Computed values

gaseous AsEt, name: ethylarsenic / PBE0-D3(BJ)//ωB97X-D3(BJ) (remark: not checked against measurements) / vertical ionization energy: 8.56 eV / VEA: 0.69 eV / electron affinity E(optimized neutral) − E(optimized anion): 0.75 eV / vertical detachment energy (VDE) of the anion: 0.74 eV
isolated Mn_ad on Cl:Si(100)-(2×1) (one Si–Cl bond per dimer atom) / rev-vdW-DF2 (remark: the same calculation in r2SCAN+rVV10 missed its lab check on metal adatoms; the adatom is metastable, as it's lower once it enters or rearranges the surface) / adsorption energy relative to the free atom (negative = bound): -1.448 eV